{"compound": "gas-phase dissociative electron attachment e⁻ + Ru(allyl)(CO) → Ru(CO)⁻ + allyl", "method": "ωB97M-V//ωB97X-D3(BJ)", "remark": "not checked against measurements", "thermodynamic threshold (T = 0 K) [eV]": 1.93}
{"compound": "aluminum nitride", "system": "Si_Al-N_i, charge 0, atom: Si with 4 N at 1.65 to 1.77 Å, part of the defect", "method": "r²SCAN", "ground-state Bader charge of Si [e]": 3.02}